Simulation summary

| Crystal | Symmetry | System | measured | Method | Remark | Electron band mass [m_e] |
|---|---|---|---|---|---|---|
| Cs4TiSnI12 | R-3m | - | - | PBE | - | 0.43 |
| ordered Sn₀.₂₅Si₀.₇₅ | P3, trigonal | - | - | mBJ | doubtful | 0.31 |
| magnesium cadmium zinc oxide Mg₂CdZnO₄ | P4mm, tetragonal | - | - | PBE | - | 0.24 |
| elpasolite Cs₂LiYCl₆ | Fm3̄m, cubic | uniaxial [110] strain of +2% | - | r2SCAN | - | 1.45 |
| hafnium zirconium titanium oxide HfZr₂TiO₈ | C222, orthorhombic | +3% (001) biaxial strain, out-of-plane dimension fixed | - | r2SCAN | - | 1.11 |
| magnesium zinc oxide MgZn₂O₃ | Cmc2₁, orthorhombic | uniaxial [010] strain of -1% | - | PBEsol | - | 0.23 |
| ordered Mg₀.₅Zn₀.₅O | Pm, monoclinic | -2% (010) biaxial strain | - | vdW-DF-cx | - | 0.26 |
| CdHg2Zn2S5 | Imm2 | - | - | PBE+D3(BJ) | - | 0.09 |
| ordered MoSe₀.₅S₁.₅ | - | 2D form | - | GFN1-xTB (tight binding) | - | 0.55 |
| lanthanum yttrium aluminum oxide LaYAl₂O₆ | I4̄2m, tetragonal | uniaxial [100] strain of +0.8% | - | r2SCAN | - | 0.64 |
| lead magnesium zirconium oxide PbMgZr₂O₆ | P4/mmm, tetragonal | - | - | PBEsol | - | 0.34 |
| alpha-quartz SiO2 | P3221 | -1% uniaxial strain along [11-20] | SiO2 (amorphous): electron mass = 0.5 m_e (film, tunnelling effective mass, thermally grown thin oxide, Fowler-Nordheim tunnelling) | PBEsol | - | 0.50 |